Calculated properties

hydrogenated amorphous Si network (H12Si108) in which 10% of the atoms are H, one HCl molecule, lowest-energy site in one cell, centered 2.52 Å from the nearest atom of the pristine glass, shortest contact H–Si 2.49 Å | r²SCAN+rVV10 (remark: not checked against measurements; a learned potential made the glass; for the intact gas, which may also react with the glass) | solution energy (from the free gas, negative if bound) -0.32 eV | zero-point correction to the solution energy 0.03 eV
tantalum(IV) carbide in Fm-3m, no. 225, Ti_{i} defect | optB86b-vdW on r²SCAN geometries (remark: not checked against measurements) | solution energy (against bulk Ti) 8.78 eV